r2SCAN+rVV10 gives Ta(110) grown on Ba<sub>2</sub>ZnN<sub>2</sub>(001), coincidence cell 3 a d<sub>min</sub> (film–substrate) of 1.96 Å and an interfacial dipole shift of 3.78 eV.
r2SCAN+rVV10 with HSE06 band edges gives Cu(111) on MgO(001) (rock salt structure) a Schottky barrier Φ<sub>n</sub> of 3.51 eV.
r2SCAN+rVV10 predicts that KErS<sub>2</sub>(10-11) grown on Si(100) has a work of separation W<sub>sep</sub> of 1.05 J/m^2, a d<sub>min</sub> (film–substrate) of 2.22 Å and an interfacial dipole shift of -2.17 eV.
r2SCAN+rVV10 with HSE06 band edges predicts that Mg(10-10) on GeS<sub>2</sub>(001) (remark: this method failed a lab check: a barrier's change between two metals on one substrate) has a Schottky barrier Φ<sub>n</sub> of 1.33 eV and a Schottky barrier Φ<sub>p</sub> of 2.12 eV.
r2SCAN+rVV10 gives P-3m1 PtSe2(0001) on C2/c Ta2O5(110), fit 3 a d<sub>min</sub> (film–substrate) of 2.80 Å and an interfacial dipole shift of -0.698 eV.
r2SCAN+rVV10 gives Au(100) grown on NdScO<sub>3</sub>(101), coincidence cell 3 a d<sub>min</sub> (film–substrate) of 2.25 Å and an interfacial dipole shift of 1.60 eV.
r2SCAN+rVV10 predicts that Rb<sub>3</sub>AuO(110) grown on cubic GaN(110) has a work of separation W<sub>sep</sub> of 1.22 J/m^2, a d<sub>min</sub> (film–substrate) of 1.86 Å and an interfacial dipole shift of -4.18 eV.
DFT (r2SCAN) predicts that ScTi<sub>2</sub>N<sub>2</sub> in #71 (remark: the crystal is unstable) has a driving force (−ΔE) for reaction with solid copper of 0.18 eV per Cu atom.
r2SCAN+rVV10 predicts that TiSi<sub>2</sub>(010) (Cmcm) grown on TbN(100), coincidence cell 2 (remark: this method failed a lab check: work of separation) has a work of separation W<sub>sep</sub> of 1.61 J/m^2.
r2SCAN+rVV10 predicts that MgPd(100) grown on Ba<sub>2</sub>OTe(001), coincidence cell 2 (remark: this method failed a lab check: work of separation) has a work of separation W<sub>sep</sub> of 1.11 J/m^2.
r2SCAN+rVV10 with HSE06 band edges gives Ti(10-10) on GaF<sub>3</sub>(10-14), coincidence cell 4 (remark: this method failed a lab check: a barrier's change between two metals on one substrate) a Schottky barrier Φ<sub>n</sub> of 1.18 eV and a Schottky barrier Φ<sub>p</sub> of 6.58 eV.
r2SCAN+rVV10 with HSE06 band edges predicts that C2/m NbAs2(20-1) on P63/mmc MoS2(0001), fit 2 (remark: this method failed a lab check: a barrier's change between two metals on one substrate) has a Schottky barrier Φ<sub>n</sub> of 0.811 eV and a Schottky barrier Φ<sub>p</sub> of 0.636 eV.